* bare TiN(100) slab, reaction Hf(OiPr)4 → Hf(OiPr)3* + OiPr* (Hf(OiPr)4 = tetraisopropoxohafnium), A = 1.78 nm² per cell: optB88-vdW//r2SCAN+rVV10 (remark: not checked against measurements) ΔE_rxn (separated reactants → adsorbed products, surface annealed) -2.58 eV
* p(2×1)-O/Mo(110) (0.5 ML, threefold hollow), Hf atom (bonded to 3 N and 5 C, and to 2 O of the surface) of intact adsorbed HfCp(NMe2)3, surface concentration Γ = 0.89 nm⁻²: PBEsol ΔSCF on r2SCAN+rVV10 geometries (remark: not checked against measurements; at best metastable, as a reacted form is lower; less sure for a transition metal in a compound) core-level Hf 4f7/2 binding-energy shift (relative to Hf bonded to 3 N and 5 C in gaseous HfCp(NMe2)3, after adding the adsorbate-free surface's work function) 1.04 eV